LDA predicts that tetragonal Pt6HfCr (P4/mmm, tetragonal) has a formation energy from the elements of -0.63 eV/atom.
HSE06 predicts that rhombohedral Sc3LuO6 (R-3, rhombohedral) has a formation energy from the elements of -3.67 eV/atom.
PBEsol+D3 predicts that trigonal TeAsCl (P3m1, trigonal) has a formation energy from the elements of -0.50 eV/atom.
r2SCAN gives hexagonal Ga3NiSc3Ge2 (P-62m, hexagonal) a formation energy from the elements of -0.74 eV/atom.
HSE06 predicts that cubic Mo3Al (Fm-3m, cubic) has a formation energy from the elements of 0.01 eV/atom.
r2SCAN predicts that tetragonal Mn2SiSe4 (I-42m, tetragonal) (remark: doubtful: it relaxed to a cell whose proportions differ from the given one's by over 8%) has a formation energy from the elements of -0.76 eV/atom.
MS-PBEl gives tetragonal Ir4SrP3 (P4/mmm, tetragonal) a formation energy from the elements of -0.61 eV/atom.
SCAN predicts that c-Zr3N4 (I-43d) has a formation energy from the elements of -1.81 eV/atom.